DFT results

With r2SCAN on HSE06 geometries, we obtain for palladium on a lattice site in carbon (C) (space group Fd-3m, cubic) (defect charge -2, total spin 1, approximate point group C3v) a sum of C atomic spin populations of 1.41 electrons and a sum of Pd atomic spin populations of 0.59 electrons. With PBEsol on HSE06 geometries, we obtain for vanadium (V, which isn't a vacancy) on Si's site next to interstitial C in 4H-SiC (space group P63mc) (4H polytype, charge 0, spin 1/2, on the quasi-cubic site of Si, about Cs symmetry) a sum of C atomic spin populations of 0.33 electrons, a sum of Si atomic spin populations of 0.16 electrons and a sum of V atomic spin populations of 0.51 electrons. Calculations on C on O's site next to La on Zr's site in monoclinic ZrO2 (space group P21/c) (charge 0, spin 1/2, on the O site with 4 Zr at a mean 2.21 Å, about C1 symmetry) with PBEsol on HSE06 geometries yield a sum of C atomic spin populations of 0.53 electrons, a sum of La atomic spin populations of 0.03 electrons, a sum of O atomic spin populations of 0.34 electrons and a sum of Zr atomic spin populations of 0.10 electrons.